Computed values

Q: What does GGA-PBEsol give for tetragonal Bi₃TeY₄ in I4/mmm (wavelength: 555, thickness: 200)?
A: The lowest principal plasma energy is 3.25 eV, the ωp,mid/ωp,max (principal values) is 1, the reflectance at 555 nm is 43 %, the quasi-static Q_LSPR (−ε1/ε2) at 555 nm is 0.00, the CIELAB L* is 71.5 and the colour coordinate a* is -1.

Task: estimate the r²SCAN result for tetragonal Cu₄MnTe₄ in I4̄2m.
Answer: lowest principal plasma energy 3.14 eV, ωp,mid/ωp,max (principal values) 1, solar absorptivity of a planar surface 59 %, visible light transmittance of a film 10 nm thick 58 %, quasi-static Q_LSPR (−ε1/ε2) at 633 nm 0.00 and reflectance at 633 nm 22 %